Relaxed structures from a DFT study of Ni on Al's site in InAlP2 (P-4m2)

They can include metastable forms and reference structures, such as a clean host or a free molecule. Learned potentials proposed many of the starting structures, and made any amorphous part.

A periodic cell (Al23In24NiP48, atomic moments summing to 2.1 μB), relaxed in r2SCAN:
96
Lattice="0 8.0328 11.3876 8.0328 -12.0491 0 8.0328 12.0491 0" pbc="T T T"
In 8.049 -8.06 0.021
In 0.016 0.033 0.017
In 4.002 0.031 0.022
In 4.004 3.987 0.021
In 12.048 4.016 0.001
P 8.032 -6.033 1.548
P 4.018 -2.001 1.546
P 8.032 -2.009 1.543
P 12.052 -2.009 1.543
P 4.02 6.017 1.545
P 8.03 6.027 1.548
P 12.049 6.027 1.55
P 8.03 10.051 1.544
P 8.121 -10.04 1.616
P 3.92 2.01 1.623
P 8.017 2.012 1.553
P 12.061 2.009 1.553
Al 6.024 -6.023 2.846
Al 10.043 -6.047 2.841
Al 6.023 -2.007 2.845
Al 10.04 -2.015 2.838
Al 5.988 2.011 2.843
Al 10.038 2.011 2.843
Al 14.086 2.01 2.843
Al 6.022 6.025 2.848
Al 10.038 6.035 2.843
Al 6.024 10.042 2.845
Al 10.039 10.067 2.84
Ni 2.001 2.008 2.873
P 6.027 -4.014 4.142
P 10.043 -4.028 4.135
P 6.022 0 4.139
P 10.043 -0.004 4.135
P 14.063 0 4.139
P 2.011 0.066 4.08
P 2.012 3.952 4.081
P 6.022 4.018 4.145
P 10.044 4.024 4.142
P 14.065 4.019 4.141
P 6.026 8.034 4.142
P 10.042 8.049 4.139
In 8.037 -4.016 5.69
In 3.993 0.012 5.665
In 8.033 0.004 5.687
In 12.052 0.003 5.688
In 0.029 4.006 5.668
In 3.993 4.008 5.671
In 8.032 4.02 5.694
In 12.056 4.017 5.692
In 4.015 8.034 5.689
In 8.035 8.038 5.691
In 12.049 8.037 5.691
In 8.059 12.061 5.668
P 8.039 -6.031 7.233
P 8.031 -2.006 7.237
P 4.016 2.006 7.24
P 8.032 2.008 7.242
P 12.049 2.008 7.243
P 4.011 6.022 7.234
P 8.029 6.031 7.245
P 12.053 6.027 7.243
P 4.018 10.043 7.238
P 8.036 10.048 7.235
P 12.045 10.051 7.231
P 8.033 14.057 7.241
Al 6.023 -2.001 8.536
Al 10.039 -2.006 8.534
Al 6.026 2.007 8.543
Al 10.039 2.007 8.539
Al 2.007 6.026 8.537
Al 6.015 6.027 8.541
Al 10.04 6.029 8.539
Al 14.064 6.024 8.539
Al 6.025 10.046 8.536
Al 10.04 10.045 8.535
Al 6.022 14.054 8.54
Al 10.039 14.058 8.536
P 6.032 -0.004 9.847
P 10.042 -0.003 9.835
P 2.011 4.019 9.832
P 6.024 4.017 9.835
P 10.041 4.017 9.832
P 14.06 4.015 9.835
P 2.011 8.039 9.834
P 6.013 8.042 9.842
P 10.041 8.037 9.834
P 14.069 8.041 9.838
P 6.017 12.044 9.844
P 10.042 12.049 9.834
In 4.016 4.021 11.386
In 8.034 4.012 11.384
In 12.05 4.013 11.383
In 8.03 8.04 11.386
In 12.051 8.039 11.385
In 8.033 12.049 11.386
In 8.036 16.07 11.384

A periodic cell (Al23In24NiP48, charge +2, atomic moments summing to 0.8 μB), relaxed in r2SCAN:
96
Lattice="0 8.0328 11.3876 8.0328 -12.0491 0 8.0328 12.0491 0" pbc="T T T"
In 8.059 -8.048 0.026
In 0.022 0.018 0.016
In 4.001 0.018 0.021
In 4.007 4 0.021
In 12.05 4.019 -0.001
P 8.03 -6.028 1.546
P 4.026 -2.004 1.545
P 8.038 -2.014 1.536
P 12.051 -2.017 1.535
P 8.031 2.01 1.538
P 12.057 2.003 1.542
P 4.032 6.023 1.542
P 8.041 6.033 1.544
P 12.048 6.032 1.546
P 8.026 10.045 1.54
P 8.139 -10.045 1.69
P 3.908 2.014 1.689
Al 6.018 -6.021 2.842
Al 10.049 -6.024 2.804
Al 6.035 -2.012 2.837
Al 10.042 -2.018 2.826
Al 10.04 2.009 2.84
Al 6.037 6.032 2.84
Al 10.043 6.037 2.838
Al 6.017 10.038 2.837
Al 10.042 10.046 2.806
Ni 2.006 2.01 2.856
Al 6.03 2.012 2.852
Al 14.05 2.007 2.861
P 2.003 0.095 4.016
P 2.015 3.926 4.018
P 6.028 -4.017 4.132
P 10.047 -4.035 4.129
P 6.036 -0.003 4.128
P 10.044 -0.009 4.129
P 14.053 -0.007 4.136
P 6.039 4.023 4.137
P 10.046 4.025 4.141
P 14.053 4.021 4.139
P 6.03 8.035 4.134
P 10.043 8.056 4.14
In 4.009 0.024 5.635
In 0.016 3.991 5.643
In 4.014 3.992 5.646
In 8.045 12.066 5.645
In 8.037 -4.019 5.673
In 8.044 -0.002 5.684
In 12.041 -0.004 5.687
In 8.045 4.024 5.7
In 12.046 4.02 5.698
In 4.02 8.033 5.675
In 8.034 8.039 5.681
In 12.055 8.037 5.68
P 8.054 -6.038 7.215
P 8.038 -2.015 7.228
P 4.018 2 7.23
P 8.044 2.002 7.238
P 12.048 2.003 7.238
P 4.005 6.014 7.217
P 8.03 6.037 7.247
P 12.057 6.035 7.246
P 4.018 10.035 7.234
P 8.043 10.053 7.224
P 12.043 10.06 7.213
P 8.04 14.054 7.228
Al 6.031 -1.992 8.52
Al 10.042 -2.01 8.525
Al 6.042 2.003 8.536
Al 10.046 2.007 8.537
Al 2.01 6.011 8.528
Al 6.011 6.022 8.532
Al 10.043 6.035 8.534
Al 14.075 6.017 8.525
Al 6.025 10.048 8.526
Al 10.043 10.056 8.525
Al 6.019 14.045 8.529
Al 10.042 14.053 8.529
P 10.045 -0.015 9.847
P 2.013 4.014 9.828
P 6.026 4.013 9.824
P 10.046 4.015 9.827
P 14.066 4.009 9.818
P 2.012 8.04 9.838
P 6.008 8.047 9.842
P 10.046 8.043 9.825
P 14.078 8.05 9.831
P 6.018 12.037 9.847
P 10.047 12.053 9.833
P 6.04 -0.012 9.853
In 4.019 4.015 11.371
In 8.036 4.019 11.365
In 12.058 4.018 11.36
In 8.035 8.034 11.371
In 12.053 8.032 11.371
In 8.038 12.053 11.379
In 8.035 16.061 11.366

A periodic cell (Al11In12NiP24, charge -1, atomic moments summing to 1.6 μB), relaxed in r2SCAN:
48
Lattice="-4.0164 -8.0328 -5.6938 4.0164 -8.0328 5.6938 -8.0328 4.0164 5.6938" pbc="T T T"
In -4.001 -7.981 -5.638
Al -5.983 -6.019 -2.865
Al -2.01 -10.078 -2.835
Ni -2.007 -6.023 -2.7
P -2.013 -8.056 -1.644
P -6.023 -8.034 -1.564
P -2.015 -3.989 -1.64
P -1.994 -12.078 -1.543
P -6.04 -4.019 -1.546
In -4.013 -12.048 -0.004
In -3.974 -8.047 -0.046
In -0.044 -8.047 -0.049
In -8.036 -3.973 0.05
In -3.98 -4.003 -0.047
In -0.052 -4.001 -0.044
In 0.012 -12.088 0.054
P -8.035 -6.034 1.547
P -4.014 -6.027 1.513
P -0.012 -6.027 1.515
P -4.032 -2.011 1.547
P -0.002 -2.016 1.547
P 0.099 -14.051 1.642
P -4.02 -10.036 1.551
P 0.001 -10.025 1.552
P -8.139 -2.012 1.636
Al -6.018 -6.035 2.833
Al -2.013 -6.035 2.825
Al 1.996 -6.027 2.832
Al -6.071 -2.01 2.819
Al -2.011 -2.008 2.836
Al -6.024 -10.042 2.862
Al -2.006 -10.045 2.852
Al 2.01 -10.001 2.864
P -2.027 -8.033 4.147
P -6.027 -4.021 4.125
P -2.006 -4.024 4.125
P -6.032 -0.004 4.132
P -6.023 -12.048 4.159
P -6.021 -8.03 4.154
P 2.024 -8.001 4.16
In -0.002 -8.026 5.691
In -4.015 -4.019 5.682
In -4.013 0 5.684
In -4.025 -8.077 5.75
P -4.014 -6.012 7.245
P -4.013 -2.012 7.24
P 0.005 -6.018 7.251
Al -2.008 -6.016 8.551

A periodic cell (Al11In12NiP24, charge +2, net moment 1 μB), relaxed in HSE06 with forces of up to 0.10 eV/Å left:
48
Lattice="-4.0164 -8.0328 -5.6938 4.0164 -8.0328 5.6938 -8.0328 4.0164 5.6938" pbc="T T T"
P -3.954 -5.998 -3.963
Al -6.076 -6.001 -2.792
P -2.038 -7.923 -1.729
P -2.024 -4.101 -1.732
P -6.042 -8.041 -1.574
P -2.009 -12.036 -1.535
P -6.047 -3.972 -1.537
In -4.027 -7.998 -0.053
In -8.026 -8.034 0.009
In -8.047 -3.992 0.049
In -4.015 -4.045 -0.042
P -4.007 -10.005 1.505
P -0.033 -10.007 1.521
P -4.012 -6.024 1.519
P -0.012 -6.021 1.535
P -4.008 -2.022 1.489
P -0.035 -2.022 1.508
P -8.009 -6.017 1.557
P -8.102 -1.987 1.739
Al -6.002 -10.014 2.839
Al -2.034 -10.01 2.844
Al -10.048 -6.05 2.762
Al -2.028 -6.028 2.848
Ni -10.042 -1.999 2.787
Al -2.032 -2.019 2.833
Al -6.001 -6.027 2.852
Al -5.962 -2.008 2.872
P -6.013 -4.02 4.141
P -2.013 -4.016 4.125
P -6.007 0.011 4.135
P -6.003 -12.01 4.164
P -6.014 -8.032 4.171
P -2.025 -8.033 4.163
P 2.017 -8.02 4.159
In -8.052 -3.969 5.614
In -8.047 -0.033 5.616
In -8.005 -12.028 5.696
In -8.017 -8.021 5.696
In -4.027 -8.011 5.727
In -0.007 -8.014 5.689
In -3.998 -3.996 5.69
In -0.018 -3.998 5.685
P 0.01 -6.003 7.224
P -3.983 -6.001 7.257
P -4.006 -2 7.255
Al -6.022 -5.977 8.461
Al -6.022 -1.998 8.514
Al -1.975 -5.999 8.56

A periodic cell (Al11In12NiP24, charge +1, net moment 2 μB), relaxed in HSE06 with forces of up to 0.18 eV/Å left:
48
Lattice="-4.0164 -8.0328 -5.6938 4.0164 -8.0328 5.6938 -8.0328 4.0164 5.6938" pbc="T T T"
Al -6.03 -6.023 -2.819
Ni -2.005 -5.987 -2.818
P -2.027 -7.973 -1.665
P -6.036 -8.048 -1.559
P -2.029 -4.032 -1.608
P -1.996 -12.042 -1.53
P -6.037 -4.006 -1.541
In -4.021 -8.011 -0.038
In -12.034 -4.002 0.01
In -8.04 -3.998 0.023
In -4.022 -4.02 -0.008
P -4.01 -10.021 1.523
P -0.018 -10.026 1.54
P -8.017 -6.034 1.537
P -4.015 -6.031 1.532
P -0.008 -6.03 1.538
P -4.022 -2.014 1.535
P -0.017 -2.018 1.529
P 0.075 -14.075 1.668
P -8.109 -2.033 1.66
Al -6.016 -10.039 2.844
Al -10.036 -6.044 2.784
Al -6.016 -6.035 2.845
Al -2.019 -2.024 2.842
Al -2.026 -10.035 2.854
Al -2.02 -6.042 2.851
Al -6.019 -2.01 2.855
P -6.016 -4.026 4.14
P -2.005 -4.03 4.137
P -6.027 -0.002 4.144
P -6.018 -12.038 4.155
P -6.016 -8.043 4.162
P -2.023 -8.047 4.166
P 2.011 -8.014 4.164
In -8.04 -3.992 5.64
In -8.005 -8.038 5.71
In -4.03 -8.037 5.729
In -0.006 -8.028 5.702
In -4.004 -4.021 5.694
In -0.004 -4.012 5.695
In -8.048 -0.014 5.662
In -4.017 -0.016 5.689
P 0.013 -6.016 7.239
P -4.013 -2.013 7.246
P -4.003 -6.023 7.26
Al -6.022 -5.99 8.521
Al -6.022 -2.008 8.527
Al -1.987 -6.019 8.559

A periodic cell (Al11In12NiP24, charge -1, net moment 2 μB), relaxed in HSE06:
48
Lattice="-4.0164 -8.0328 -5.6938 4.0164 -8.0328 5.6938 -8.0328 4.0164 5.6938" pbc="T T T"
Al -6.073 -6.025 -2.857
Al -2.004 -10.013 -2.823
P -2.012 -12.048 -1.552
P -2.008 -7.969 -1.614
P -2.011 -4.079 -1.616
P -6.032 -8.031 -1.544
P -6.036 -4.02 -1.549
In -0.025 -16.032 0.034
In -0.021 -12.076 0.032
In -4.016 -12.041 0.004
In -8.028 -8.026 0.018
In -3.974 -8.031 -0.042
In -0.04 -8.037 -0.042
In -8.01 -3.978 0.044
In -3.978 -4.02 -0.045
In -0.044 -4.011 -0.042
P -4.023 -10.027 1.548
P -0.007 -10.031 1.54
P -4.02 -6.027 1.529
P -0.003 -6.024 1.523
P -3.974 -2.02 1.536
P 0.017 -2.015 1.538
P -0.061 -14.053 1.596
P -8.023 -6.02 1.563
P -7.977 -2.004 1.611
Ni -10.046 -2.009 2.711
Al -2.01 -10.044 2.847
Al -2.009 -6.024 2.828
Al 1.994 -6.024 2.839
Al -5.972 -2.01 2.839
Al -1.981 -2.004 2.844
Al 1.991 -10.067 2.871
Al -6.02 -10.039 2.875
Al -6.01 -6.031 2.862
P -2.014 -8.026 4.139
P 2.001 -8.031 4.141
P -2.008 -4.019 4.144
P -6.025 -12.041 4.187
P -6.02 -8.036 4.182
P -6.012 -4.016 4.154
P -6.015 -0.003 4.158
In -3.995 -8.065 5.735
In -0.004 -8.035 5.694
In -4.012 -4.023 5.708
P -0.05 -6.02 7.24
P -4.029 -6.025 7.257
P -4.011 -2.009 7.255
Al -2.031 -6.017 8.57

A periodic cell (Al11In12NiP24, charge -2, net moment 1 μB), relaxed in HSE06:
48
Lattice="-4.0164 -8.0328 -5.6938 4.0164 -8.0328 5.6938 -8.0328 4.0164 5.6938" pbc="T T T"
In -4.035 -7.968 -5.625
Al -6.017 -6.017 -2.884
Al -2.003 -10.034 -2.806
P -2.004 -12.064 -1.551
P -6.027 -8.03 -1.557
P -2.006 -8.016 -1.625
P -2.012 -4.035 -1.63
P -6.044 -4.019 -1.549
In -0.054 -8.054 -0.059
In -3.957 -8.041 -0.059
In -3.964 -4.002 -0.065
In -0.062 -3.992 -0.062
In -8.025 -8.023 0
In -0.016 -12.104 0.062
In -8.011 -3.963 0.063
P -4.032 -10.037 1.541
P -0.001 -10.028 1.542
P -4.003 -6.022 1.516
P -0.008 -6.021 1.502
P -3.998 -2.009 1.534
P 0.019 -2.018 1.542
P 0.024 -14.05 1.632
P -8.021 -6.032 1.563
P -8.055 -2.009 1.625
Al -2.009 -10.05 2.839
Al -6 -6.041 2.848
Al -2 -6.03 2.825
Al 1.982 -6.025 2.838
Al -6.027 -2.008 2.8
Al -1.989 -1.997 2.827
Al -6.028 -10.041 2.872
Al 1.992 -10.045 2.891
Ni -10.036 -2.011 2.85
P -2.024 -8.034 4.139
P 2.014 -8.014 4.146
P -6.013 -4.019 4.133
P -2.007 -4.012 4.133
P -6.017 -0.006 4.146
P -6.03 -12.036 4.19
P -6.023 -8.039 4.18
In -0.004 -8.024 5.687
In -4.018 -4.026 5.693
In 0.003 -4.025 5.695
In -4.003 -8.087 5.76
P -4.022 -2.009 7.244
P -4.03 -6.015 7.257
P -0.036 -6.023 7.257
Al -2.031 -6.009 8.573

A periodic cell (Al11In12NiP24, charge -3), relaxed in HSE06:
48
Lattice="-4.0164 -8.0328 -5.6938 4.0164 -8.0328 5.6938 -8.0328 4.0164 5.6938" pbc="T T T"
Al -5.958 -6.021 -2.919
Al -2.008 -9.98 -2.779
P -1.998 -7.902 -1.679
P -2.003 -4.144 -1.68
P -2.009 -12.054 -1.561
P -6.009 -4.039 -1.557
P -6.009 -8.013 -1.541
In -0.105 -8.07 -0.053
In -3.904 -8.043 -0.067
In -3.914 -3.991 -0.075
In -0.105 -3.967 -0.062
In -4.007 -12.047 0.004
In -8.033 -8.009 -0.006
In -0.027 -15.964 0.079
In -0.026 -12.142 0.073
In -7.988 -3.917 0.058
P 0.016 -10.054 1.549
P -4.018 -6.019 1.516
P -0.012 -6.014 1.496
P -4.025 -10.035 1.56
P -8.036 -6.007 1.554
P -4.009 -2.008 1.556
P 0.022 -1.989 1.551
P 0.135 -14.052 1.672
P -8.164 -2.016 1.675
Al -1.988 -10.066 2.845
Al -6.018 -6.031 2.85
Al -2.006 -6.027 2.812
Al 1.975 -6.024 2.829
Ni -10.041 -2.008 2.845
Al -6.082 -2.006 2.779
Al -1.987 -1.98 2.84
Al -6.024 -10.05 2.884
Al 1.998 -10.099 2.919
P -2.015 -8.03 4.126
P 2.009 -8.023 4.137
P -6.045 -4.008 4.142
P -2.013 -4.013 4.139
P -6.029 -12.051 4.192
P -6.029 -8.036 4.175
P -6.041 -0.01 4.15
In 0 -8.038 5.688
In -4.038 -4.04 5.694
In -4 -8.142 5.76
P -4.035 -6.046 7.246
P -0.022 -6.025 7.249
P -4.016 -2.008 7.239
Al -2.031 -6.018 8.564

A periodic cell (Al11In12NiP24, charge +3), relaxed in HSE06:
48
Lattice="-4.0164 -8.0328 -5.6938 4.0164 -8.0328 5.6938 -8.0328 4.0164 5.6938" pbc="T T T"
P -3.909 -6.007 -3.959
Al -6.051 -6.005 -2.768
P -2.051 -7.931 -1.764
P -2.015 -4.109 -1.763
P -6.038 -8.054 -1.578
P -2.011 -12.054 -1.524
P -6.027 -3.976 -1.525
In -8.027 -8.048 0.026
In -4.04 -8.013 -0.018
In -4.013 -4.053 -0.008
In -12.005 -4.016 -0.001
In -8.052 -4.011 0.05
P -4 -10.023 1.515
P -0.035 -10.026 1.538
P -4.007 -6.035 1.531
P -4.032 -2.027 1.506
P -0.05 -2.024 1.52
P -8.013 -6.025 1.565
P -0.023 -6.03 1.551
P -8.148 -1.999 1.754
Al -5.999 -10.024 2.838
Al -10.059 -6.083 2.763
Ni -10.044 -2.008 2.84
Al -2.046 -2.039 2.847
Al -2.033 -10.014 2.857
Al -6.005 -6.045 2.857
Al -2.031 -6.042 2.87
Al -5.979 -2.027 2.908
P -6.038 -4.043 4.15
P -2.022 -4.03 4.139
P -6.015 0.006 4.13
P -5.993 -12.022 4.16
P -6.015 -8.046 4.171
P -2.023 -8.046 4.185
P 2.023 -8.023 4.174
In -8.057 -3.981 5.648
In -8.037 -0.042 5.646
In -8.011 -8.02 5.692
In -4.038 -8.013 5.726
In -0.001 -8.024 5.701
In -4.007 -4.009 5.7
In -0.02 -4.008 5.692
P 0.043 -6.012 7.228
P -3.97 -6.018 7.268
P -4.008 -2.015 7.262
Al -6.013 -5.962 8.46
Al -6.023 -2.008 8.518
Al -1.949 -6.005 8.557

A periodic cell (Al11In12NiP24, charge +1), relaxed in HSE06:
48
Lattice="-4.0164 -8.0328 -5.6938 4.0164 -8.0328 5.6938 -8.0328 4.0164 5.6938" pbc="T T T"
In -4.008 -7.989 -5.659
P -4.046 -5.999 -3.934
Al -6.14 -5.998 -2.803
P -2.019 -7.872 -1.737
P -2.021 -4.16 -1.741
P -6.048 -8.037 -1.569
P -2.002 -12.023 -1.539
P -6.072 -3.972 -1.527
In -3.999 -7.986 -0.089
In -3.998 -4.057 -0.079
In 0.006 -12.06 0.032
In -4.027 -12.024 -0.008
In -8.02 -8.03 0.02
In -8.052 -3.963 0.078
P -4.01 -9.988 1.5
P -0.039 -10.002 1.511
P -4.014 -6.027 1.515
P -0.005 -6.023 1.526
P -3.961 -2.036 1.474
P -0.013 -2.031 1.495
P -7.999 -6.011 1.564
P -8.017 -1.985 1.785
Ni -10.048 -1.999 2.628
Al -2.037 -10.015 2.842
Al -10.039 -6.012 2.772
Al -2.021 -6.028 2.837
Al -2.001 -2.015 2.828
Al -6 -10.011 2.851
Al -5.992 -6.027 2.864
Al -5.902 -2.007 2.864
P -2.006 -4.017 4.126
P -5.994 0.009 4.15
P -6.016 -12.003 4.185
P -6.014 -8.033 4.191
P -2.035 -8.031 4.162
P 2.016 -8.031 4.155
P -5.991 -4.017 4.151
In -8.062 -3.968 5.594
In -8.066 -0.041 5.596
In -0.01 -8.02 5.686
In -3.99 -4.002 5.702
In -4.021 -8.038 5.758
P -0.049 -6.002 7.22
P -4.005 -6.006 7.264
P -4.004 -2 7.264
Al -6.041 -6.016 8.475
Al -6.027 -1.998 8.52
Al -2.008 -5.997 8.58

A periodic cell (Al11In12NiP24, charge +1), relaxed in HSE06:
48
Lattice="-4.0164 -8.0328 -5.6938 4.0164 -8.0328 5.6938 -8.0328 4.0164 5.6938" pbc="T T T"
Al -6.131 -6.005 -2.814
P -2.019 -7.93 -1.704
P -2.028 -4.095 -1.703
P -6.044 -8.037 -1.57
P -2.013 -12.038 -1.545
P -6.067 -3.983 -1.54
In -3.999 -7.998 -0.079
In -4.006 -4.044 -0.066
In -0.004 -16.034 0.011
In -4.029 -12.027 -0.004
In -0.004 -12.046 0.011
In -8.016 -8.032 0.021
In -8.038 -3.982 0.076
P -4.015 -9.999 1.514
P -0.034 -9.999 1.524
P -4.013 -6.026 1.515
P -0.004 -6.022 1.527
P -3.967 -2.023 1.488
P -0.006 -2.027 1.511
P -8.002 -6.026 1.57
P -0.053 -14.032 1.697
P -7.991 -1.988 1.715
Ni -10.049 -1.994 2.627
Al -2.037 -10.015 2.845
Al -10.034 -6.025 2.794
Al -2.021 -6.023 2.834
Al -2.002 -2.015 2.831
Al -6.003 -10.014 2.863
Al -5.992 -6.025 2.86
Al -5.914 -2.008 2.86
P 2.001 -8.022 4.148
P -5.983 -4.015 4.147
P -2.006 -4.016 4.125
P -6.01 -12.011 4.187
P -6.009 -8.027 4.19
P -2.033 -8.026 4.154
P -5.99 0.004 4.15
In -8.057 -3.978 5.592
In -8.064 -0.028 5.595
In -0.015 -8.016 5.689
In -3.987 -3.999 5.707
In -4.013 -8.023 5.757
P -0.049 -6.002 7.23
P -4.007 -5.993 7.269
P -3.999 -1.998 7.269
Al -6.039 -6.003 8.49
Al -6.024 -2 8.518
Al -2.012 -6.003 8.58

A periodic cell (Al11In12NiP24, charge +1, net moment 4 μB), relaxed in HSE06:
48
Lattice="-4.0164 -8.0328 -5.6938 4.0164 -8.0328 5.6938 -8.0328 4.0164 5.6938" pbc="T T T"
Al -2.02 -10.048 -2.85
Al -6.002 -6.02 -2.844
Ni -2.017 -6.028 -2.775
P -6.023 -8.035 -1.551
P -2.018 -8.021 -1.585
P -2.017 -4.031 -1.589
P -2 -12.055 -1.538
P -6.028 -4.002 -1.538
In 0.01 -16.04 0.017
In 0.009 -12.072 0.012
In -4.008 -8.026 -0.017
In -0.02 -8.029 -0.027
In -8.045 -3.991 -0.022
In -4.003 -4.018 -0.014
In -0.023 -4.014 -0.026
P -4.008 -10.038 1.539
P 0.003 -10.041 1.546
P -4.007 -6.024 1.542
P -0.006 -6.024 1.54
P -4.028 -2.01 1.544
P 0.084 -14.051 1.644
P -8.033 -6.012 1.556
P -8.123 -2.006 1.647
P -0.012 -2.006 1.551
Al -6.017 -10.035 2.827
Al -2.006 -10.04 2.837
Al 2.006 -10.034 2.849
Al -6.008 -6.025 2.84
Al -2.009 -6.029 2.845
Al 1.992 -6.026 2.848
Al -6.036 -2.01 2.843
Al -2.022 -2.01 2.841
P -6.032 -12.034 4.134
P -6.033 -8.039 4.135
P -6.031 -4.022 4.137
P -2.001 -4.019 4.144
P -6.031 0.003 4.137
P -2.009 -8.043 4.155
P 2.018 -8.025 4.158
In -4.028 -8.053 5.671
In 0.004 -8.029 5.697
In -4.016 -4.017 5.661
In 0.003 -4.02 5.693
In -4.018 0.004 5.662
P 0.021 -6.021 7.248
P -4.026 -2.006 7.244
P -4.008 -6.033 7.25
Al -1.985 -6.021 8.542

A periodic cell (Al11In12NiP24, charge +1, net moment 2 μB), relaxed in HSE06 with forces of up to 0.15 eV/Å left:
48
Lattice="-4.0164 -8.0328 -5.6938 4.0164 -8.0328 5.6938 -8.0328 4.0164 5.6938" pbc="T T T"
Al -6.018 -6.019 -2.828
P -6.031 -8.038 -1.56
P -2.025 -7.95 -1.613
P -2.021 -4.089 -1.592
P -2.006 -12.035 -1.546
P -6.028 -4.008 -1.545
In -8.031 -8.037 0.006
In -4.027 -8.014 -0.013
In -8.039 -3.992 0.016
In -4.022 -4.026 0.005
P -4.009 -10.03 1.533
P -0.011 -10.042 1.541
P -8.022 -6.018 1.544
P -4.035 -2.015 1.545
P -0.02 -2.003 1.535
P 0.073 -14.059 1.63
P -4.022 -6.028 1.551
P -0.003 -6.029 1.552
P -8.113 -2.017 1.643
Al -6.016 -10.042 2.842
Al -10.035 -6.008 2.789
Ni -10.036 -1.993 2.833
Al -2.019 -10.037 2.861
Al -6.026 -6.026 2.852
Al -2.02 -6.036 2.861
Al -6.041 -2.004 2.859
Al -2.027 -2.016 2.853
P -2.01 -4.023 4.139
P -6.015 -12.037 4.151
P -6.018 -8.041 4.154
P -2.014 -8.043 4.158
P 2.006 -8.038 4.151
P -6.019 -4.023 4.151
P -6.02 0.003 4.15
In -8.022 -12.032 5.684
In -8.018 -8.046 5.684
In -4.027 -8.038 5.71
In -0.002 -8.034 5.705
In -8.04 -3.996 5.653
In -4.01 -4.019 5.697
In -0.004 -4.014 5.693
In -8.038 -0.014 5.669
P 0.014 -6.018 7.239
P -4.008 -2.009 7.246
P -3.998 -6.03 7.255
Al -6.011 -6.036 8.506
Al -6.014 -2.012 8.518
Al -1.989 -6.022 8.554

A periodic cell (Al11In12NiP24, charge +2, net moment 3 μB), relaxed in HSE06 with forces of up to 0.12 eV/Å left:
48
Lattice="-4.0164 -8.0328 -5.6938 4.0164 -8.0328 5.6938 -8.0328 4.0164 5.6938" pbc="T T T"
P -3.91 -6.032 -3.963
Al -6.034 -6.01 -2.816
Ni -2.011 -5.996 -2.733
P -2.048 -8.024 -1.692
P -2.047 -3.98 -1.658
P -6.037 -8.041 -1.566
P -1.991 -12.059 -1.521
P -6.043 -3.982 -1.541
In -4.023 -8.01 -0.055
In -8.046 -3.989 -0.008
In -4.014 -4.003 -0.037
P -4.003 -10.017 1.515
P -0.013 -10.004 1.533
P -8.019 -6.021 1.542
P -4.005 -6.017 1.504
P -0.015 -6.015 1.514
P -4.02 -2.002 1.522
P -0.016 -2.019 1.529
P -8.144 -2.014 1.711
Al -6.008 -10.019 2.822
Al -2.022 -10.019 2.836
Al -10.045 -6.082 2.793
Al -5.995 -6.026 2.825
Al -2.021 -6.027 2.827
Al 1.994 -6.012 2.828
Al -6.007 -2.001 2.84
Al -2.024 -2.014 2.824
P -6.021 -12.014 4.141
P -6.02 -8.032 4.146
P -6.014 -4.018 4.117
P -1.998 -4.019 4.124
P -6.025 0.011 4.125
P -2.012 -8.032 4.158
P 2.015 -7.984 4.169
In -8.047 -3.98 5.605
In -8.065 0 5.614
In -8.011 -12.028 5.702
In -7.997 -8.029 5.711
In -4.026 -8.024 5.688
In -0.003 -8.014 5.695
In -4.002 -4.004 5.652
In -0.007 -4.006 5.686
In -4.018 -0.003 5.654
P 0.023 -6.004 7.237
P -4.02 -2.001 7.242
P -3.999 -6.009 7.255
Al -1.975 -6.004 8.547
Al -6.027 -5.94 8.518

A periodic cell (Al11In12NiP24, charge +2, net moment 1 μB), relaxed in HSE06 with forces of up to 0.21 eV/Å left:
48
Lattice="-4.0164 -8.0328 -5.6938 4.0164 -8.0328 5.6938 -8.0328 4.0164 5.6938" pbc="T T T"
P -3.94 -5.988 -3.975
Al -6.061 -5.995 -2.79
P -2.04 -7.972 -1.686
P -2.04 -4.061 -1.701
P -6.044 -8.038 -1.576
P -2.006 -12.049 -1.54
P -6.059 -3.973 -1.532
In -8.027 -8.032 0.008
In -4.036 -8.012 -0.046
In -4.034 -4.029 -0.029
In -8.057 -3.994 0.057
P -4.008 -10.017 1.514
P -0.024 -10.01 1.528
P -4.012 -6.026 1.513
P -0.011 -6.023 1.524
P -4.018 -2.01 1.501
P -0.027 -2.017 1.519
P -8.011 -6.023 1.558
P -8.116 -1.981 1.715
Al -6.008 -10.018 2.837
Al -10.036 -6.059 2.767
Al -6.003 -6.024 2.843
Al -2.026 -6.025 2.843
Ni -10.028 -2.003 2.842
Al -2.036 -2.012 2.835
Al -2.033 -10.012 2.855
Al -5.994 -1.999 2.855
P -6.006 -4.017 4.131
P -2.008 -4.014 4.114
P -6.006 0.013 4.137
P -6.007 -12.011 4.165
P -6.008 -8.032 4.164
P -2.022 -8.027 4.155
P 2.014 -8.017 4.154
In -8.042 -3.981 5.601
In -8.045 -0.023 5.608
In -8.005 -12.036 5.689
In -8.009 -8.018 5.682
In -4.024 -8.013 5.726
In -0.007 -8.011 5.69
In -3.995 -3.997 5.683
In -0.017 -4.006 5.683
P -3.983 -5.997 7.25
P 0.014 -6.003 7.23
P -4.003 -2.001 7.247
Al -6.008 -5.974 8.456
Al -6.015 -2.001 8.496
Al -1.98 -6.003 8.557
